DFT results

formula  space group  case  method  remark  result
ordered Ba₀.₅Ca₀.₅ZrO₃  Fm3̄m  -  DFT (PBE)  doubtful  hole eff. mass (directional harmonic avg.) 1.293 m0
half-Heusler ScPdSb  F4̄3m  -  DFT (PBEsol)  doubtful: the gap is so narrow that the bands may be inverted  hole eff. mass (directional harmonic avg.) 0.305 m0
LaAsI₆  R3  -  rev-vdW-DF2  -  hole eff. mass (directional harmonic avg.) 1.784 m0
KSbSe₂  P2/c  -  rev-vdW-DF2  -  hole eff. mass (directional harmonic avg.) 1.350 m0
Janus SnSSe  -  -  revTPSS  -  hole eff. mass (directional harmonic avg.) 0.699 m0
Rb₂Al₂As₂O₇  Imm2  -  DFT-LDA  doubtful  hole eff. mass (directional harmonic avg.) 2.297 m0
BaSrTiPbO₆  Cm  -  DFT (PBE)  doubtful  hole eff. mass (directional harmonic avg.) 2.280 m0
r-boron nitride  R3m  2D sheet, 3-layer slab  rev-vdW-DF2  -  hole eff. mass (directional harmonic avg.) 1.078 m0
ordered Sn₀.₅Si₀.₅O₂  I4₁md  -  mBJ  -  hole eff. mass (directional harmonic avg.) 1.614 m0
TiSiC2  P3m1  -  MS2  -  hole eff. mass (directional harmonic avg.) 0.407 m0
MgSn2Zn3S3Se3  P31m  -  PBE+D3(BJ)  -  hole eff. mass (directional harmonic avg.) 0.449 m0
YInAl₂O₆  Imm2  -  DFT (PBEsol)  -  hole eff. mass (directional harmonic avg.) 1.496 m0; YAlO₃–InAlO₃ mixing energy (Imma endmembers as reference) 10.62 meV/atom
Ag3Cl2F  I4/mmm  -  DFT (PBEsol)  -  hole eff. mass (directional harmonic avg.) 0.709 m0; C11 63.63 GPa; C12 58.08 GPa; C13 45.67 GPa; C33 88.52 GPa; C44 -2.77 GPa
SnBiSbTe₄  R3m  -  r2SCAN+rVV10  -  hole eff. mass (directional harmonic avg.) 0.065 m0
WMo3Te5Se3  Pm  -  r2SCAN+rVV10  -  hole eff. mass (directional harmonic avg.) 1.443 m0
MgTaVO₆  Amm2  -  DFT (PBEsol)  doubtful  hole eff. mass (directional harmonic avg.) 3.488 m0